Calculated properties

crystal & space group & case & theory & remark & surface formation energy [J/m^2] \\
\hline
rock-salt SnSe & Fm-3m & (210) surface & r2SCAN+rVV10 & perhaps lowered by a distortion & 0.3 \\